First-principles data

Formula  Case  Method  Remark  Segregation energy from a substitutional site in bulk WSi2 (negative if bound) [eV]
As substitutional for Si at the C11b WSi₂ (211) twin boundary  substituting for Si 3.4 Å from the boundary plane, one solute atom per 0.85 nm²  r2SCAN meta-GGA  not checked against measurements  -0.08